[PBEsol on HSE06 geometries] 4H-SiC in P63mc, P on C's site next to interstitial O, 4H polytype, charge 0, spin 1/2, on the quasi-cubic site of C, about C1 symmetry, nucleus: Si with 1 O at 1.62 Å and 3 C at 1.85 to 1.89 Å, with the most spin (remark: this charge is never the stable one; probably depends on the cell's size; sensitive to the k-mesh): net unpaired spin inside the atomic Voronoi polyhedron = 0.116 electrons
[r2SCAN on HSE06 geometries] monoclinic HfO2 in P21/c, Ba on Hf's site next to interstitial Cu, charge +1, spin 1, about C1 symmetry, nucleus: Hf with 7 O at 2.03 to 2.37 Å, 3.35 Å from the atom with the most spin: net unpaired spin inside the atomic Voronoi polyhedron = -0.011 electrons
[PBEsol on HSE06 geometries] diamond cubic Si in Fd-3m, Au on Si's site next to Sb on Si's site, charge +1, spin 1/2, about Cs symmetry, nucleus: Si with 4 Si at 2.35 to 2.37 Å, 6.07 Å from the atom with the most spin, mean of 2 alike (remark: the ground state is unsure): net unpaired spin inside the atomic Voronoi polyhedron = 0.032 electrons
[DD-PBE0 on HSE06 geometries] monoclinic ZrO2 in P21/c, Cl on O's site next to Hf on Zr's site, charge 0, spin 1/2, on the O site with 3 Zr at a mean 2.09 Å, about C1 symmetry, nucleus: Zr with 7 O at 2.06 to 2.29 Å, 3.12 Å from the atom with the most spin: net unpaired spin inside the atomic Voronoi polyhedron = 0.174 electrons